DFT results

periodic (001) heterostructure of alternating SrTiO$_3$ and LaAlO$_3$ perovskite layers, alternating 3 and 1 cation planes, zero stress by DFT (LDA) (remark: not checked against measurements) => formation energy relative to 0.75 perovskite SrTiO$_3$ + 0.25 perovskite LaAlO$_3$ 19.4 meV per formula unit
perovskite-phase SrTiO$_3$ with La occupying 2 of the Sr sites and Al occupying 2 of the Ti sites in 8 formula units, one special quasirandom structure, stress-free by r2SCAN+rVV10 (remark: not checked against measurements) => formation energy relative to 0.75 perovskite SrTiO$_3$ + 0.25 perovskite LaAlO$_3$ 40.6 meV per formula unit